Calculated properties

We ran r²SCAN+rVV10 on La(OH)3·5H2O (No. 8) and found that its calculated band-gap energy is 4.62 eV.
When Li2TiF4 (Fd-3m) is calculated with r²SCAN+U (remark: the magnetic order is undecided), the total magnetic moment per atom is 0.29 Bohr magnetons per atom.
When AgMgF3 (No. 167) is calculated with DFT-r2SCAN, the ρ_calc is 5.27 g/cm3, the formation energy with respect to competing phases is -19 meV per atom and the E_coh per atom is 4.22 eV per atom.
When CuCrO4 (No. 63) is calculated with DFT-r2SCAN, the volume is 11.6 Å³ per atom.